TiN (100), bare, reaction MoCl5 → MoCl4* + Cl* at a full inhibitor layer of phenylphosphonic acid (bound by PhPO3H2 → PC6H6O3* + ½ H2; 4.5 per nm²), less one molecule per cell,, lateral cell area: 1.78 nm² by optB88-vdW//r2SCAN+rVV10 (remark: not checked against measurements; from a constrained structure, not a true saddle; the top may be a constrained point on the way into the layer) → transition-state energy (relative to the separated reactants) -1.28 eV, shift of the transition-state energy by the inhibitor (inhibited less uninhibited surface, each at its best site) 3.78 eV
amorphous Al2O3 with 7.2 OH/nm², reaction [C8H18O3P]* + Mo(CO)6 → [C8H18O3P]Mo(CO)5* + CO at a full inhibitor layer of octylphosphonic acid (bound by OctPO3H2 → OctPO3H2*; 4.5 per nm²), less one molecule per cell,, lateral cell area: 1.11 nm² by optB88-vdW//r2SCAN+rVV10 (remark: not checked against measurements; one patch of a glass that a learned potential made; the reference layer relaxed to a lower form; the slab has a lower form) → transition-state energy (relative to the separated reactants) 0.94 eV, activation barrier (from the adsorbed state) 1.77 eV, reaction energy (from the separated reactants to the adsorbed products) 0.87 eV, reaction energy (from the separated reactants to the separated products) 0.19 eV
bare amorphous HfO2, reaction Hf(NMe2)4 → Hf(NMe2)3* + NMe2* (Hf(NMe2)4 = tetrakis(dimethylamido)hafnium) at a full inhibitor layer of butanethiol (bound by BuSH → C4H9S* + H*; 0.8 per nm²), 1.19 nm² cell by optB88-vdW//r2SCAN+rVV10 (remark: not checked against measurements; an unconfirmed saddle; one patch of a glass that a learned potential made) → transition-state energy (relative to the separated reactants) -1.97 eV, activation barrier (from the adsorbed state) 1.12 eV, shift of the transition-state energy by the inhibitor (inhibited less uninhibited surface, each at its best site) 1.37 eV
bare Mo(110), reaction CoCp2 → Co(C5H5)* + C5H5* (CoCp2 = bis(cyclopentadienyl)cobalt), 1.12 nm² cell by RPBE//r2SCAN+rVV10 (remark: r2SCAN+rVV10 missed its lab check on barriers; from a constrained structure, not a true saddle) → transition-state energy (relative to the separated reactants) -0.88 eV
clean Ru(0001) surface, reaction Ru(EtCp)2 → C14H17Ru* + H* (by C-H scission; Ru(EtCp)2 = bis(ethylcyclopentadienyl)ruthenium) at a full inhibitor layer of 1,3-diisopropylimidazol-2-ylidene (bound by IiPr → C9H15N2* + ½ H2; 1.9 per nm²), lateral cell area: 1.57 nm² by optB88-vdW//r2SCAN+rVV10 (remark: not checked against measurements) → transition-state energy (relative to the separated reactants) 0.72 eV, activation barrier (from the adsorbed state) 1.61 eV, shift of the transition-state energy by the inhibitor (inhibited less uninhibited surface, each at its best site) 2.39 eV, reaction energy (from the separated reactants to the adsorbed products) 0.22 eV
bare W(110), reaction [C8H18O3P]* + MoCl5 → Cl* + [C8H18O3P]MoCl4* at a full inhibitor layer of octylphosphonic acid (bound by OctPO3H2 → PC8H18O3* + ½ H2; 5.4 per nm²), less one molecule per cell,, 1.48 nm² cell by r2SCAN+rVV10 (remark: not checked against measurements; from a constrained structure, not a true saddle; the reference layer relaxed to a lower form) → transition-state energy (relative to the separated reactants) -2.27 eV
amorphous SiO2 with 4.1 OH per nm², reaction OH* + Si(OH)(OtBu)3 → C12H27O4Si* + H2O (Si(OH)(OtBu)3 = tris(tert-butoxy)(hydroxy)silane) at a full inhibitor layer of (dimethylamino)trimethylsilane (bound by SiMe3(NMe2) + H* → SiC3H9* + C2H7N; 2.8 per nm²), less one molecule per cell,, 1.45 nm² cell by ωB97M-V//r2SCAN+rVV10 (remark: not checked against measurements; one patch of a glass that a learned potential made; the slab has a lower form) → transition-state energy (relative to the separated reactants) 0.52 eV, activation barrier (from the adsorbed state) 1.55 eV, shift of the transition-state energy by the inhibitor (inhibited less uninhibited surface, each at its best site) 0.56 eV, reaction energy (from the separated reactants to the adsorbed products) -0.27 eV, reaction energy (from the separated reactants to the separated products) 0.09 eV
hydroxylated wurtzite ZnO(0001) (5.6 bridging OH/nm²), reaction MoCl5 → MoCl4* + Cl* at a full inhibitor layer of (dimethylamino)trimethylsilane (bound by SiMe3(NMe2) + H* → SiC3H9* + C2H7N; 2.8 per nm²), lateral cell area: 1.44 nm² by optB88-vdW//r2SCAN+rVV10 (remark: not checked against measurements; the polar slab has an unscreened field; the top may be a constrained point on the way into the layer) → transition-state energy (relative to the separated reactants) 0.24 eV, shift of the transition-state energy by the inhibitor (inhibited less uninhibited surface, each at its best site) 4.22 eV
clean Cu(111) surface, reaction Ru(tmm)(CO)3 → Ru(CO)3* + tmm* (Ru(tmm)(CO)3 = tricarbonyl(trimethylenemethane)ruthenium) at a full inhibitor layer of octylphosphonic acid (bound by OctPO3H2 → PC8H18O3* + ½ H2; 5.4 per nm²), lateral cell area: 1.48 nm² by rev-vdW-DF2//r2SCAN+rVV10 (remark: not checked against measurements; a structure isn't fully relaxed; a surface atom is drawn up, over an unknown barrier; from a constrained structure, not a true saddle; its electronic state is in doubt; the inhibitors move aside, over an unknown barrier) → transition-state energy (relative to the separated reactants) 4.30 eV, activation barrier (from the adsorbed state) 4.58 eV, shift of the transition-state energy by the inhibitor (inhibited less uninhibited surface, each at its best site) 4.31 eV
OH-terminated disordered RuO2 layer on Ru(0001) at 3.8 OH/nm², modelling native ruthenium oxide, reaction Ru(EtCp)2 → C14H17Ru* + H* (by C-H scission, and then H2O leaves to the gas; Ru(EtCp)2 = bis(ethylcyclopentadienyl)ruthenium) at a full inhibitor layer of pyridine (bound by pyridine → pyridine*; 1.9 per nm²), less one molecule per cell,, lateral cell area: 1.57 nm² by rev-vdW-DF2//r2SCAN+rVV10 (remark: not checked against measurements; a higher saddle may lie on the way; an unconfirmed saddle; its electronic state is in doubt; one patch of a glass that a learned potential made) → transition-state energy (relative to the separated reactants) 0.14 eV, activation barrier (from the adsorbed state) 1.37 eV, shift of the transition-state energy by the inhibitor (inhibited less uninhibited surface, each at its best site) 0.33 eV
amorphous Si3N4 with 4.3×10¹⁴ cm⁻² NH2 and 4.3×10¹⁴ cm⁻² NH, reaction N-[C6H12BO2]* + Hf(NMe2)4 → N-Hf(NMe2)3* + [C6H12BO2]NMe2 (Hf(NMe2)4 = tetrakis(dimethylamido)hafnium) at a full inhibitor layer of pinacolborane (bound by HBpin + H* → BC6H12O2* + H2; 1.7 per nm²), lateral cell area: 1.16 nm² by HSE06-D3(BJ)//r2SCAN+rVV10 (remark: not checked against measurements; its edge-sharing tetrahedra may be unusually reactive; one patch of a glass that a learned potential made; the slab has a lower form) → transition-state energy (relative to the separated reactants) 1.36 eV, activation barrier (from the adsorbed state) 2.25 eV, reaction energy (from the separated reactants to the adsorbed products) 0.65 eV, reaction energy (from the separated reactants to the separated products) -0.45 eV